Computed values

Formula & Space group & Method & Result \\
\hline
La-Mg-Sn compound LaMg$_{2}$Sn & No. 123 & r2SCAN & calculated E$_{gap}$ 0.00 eV \\
C32H28Br2CuN4 & P-1 & r²SCAN+rVV10 & H–C nearest-neighbor distance 1.08 Å; N–C nearest-neighbor distance 1.32 Å; shortest C–C distance 1.38 Å; N–Cu nearest-neighbor distance 1.94 Å; Cu–Br nearest-neighbor distance 2.46 Å \\